Simulation summary

HfMoO5 (Pm), -1.5% uniaxial strain along [100]; DFT (PBE); hole mass (harmonic mean over directions) 2.083 m_e; energy relative to the unstrained cell 1.351 meV/atom; uniaxial stress, positive in tension -1.932 GPa
In3Al4P4As3 (R3m); DFT (PBE); hole mass (harmonic mean over directions) 0.209 m_e